First-principles data

- B₂Co₂Ta (112) [C2/m]: r2SCAN workfunction 4.8 eV
- clinopyroxene CaGe₂NiO₆: r2SCAN+U density ρ 4.79 g/cm3, ΔE vs. competing phases 6 meV atom⁻¹
- AsTe2 [C2/m]: vdW-DF-cx volume 28 A^3/atom
- Fe₃O₈ [R3̄m]: PBEsol+DMFT at 600 K relative DMFT spectral weight of the magnetic ions at the poorer gap edge (taken as 0 for no gap or a gap set by a wide band) 0.00 %